The (001) surface of GeS2 (I-42d) (ending in half a plane of Ge over 2 S, from the bulk band edges) was studied in r2SCAN, where its VBM depth below vacuum equals 6.8 eV.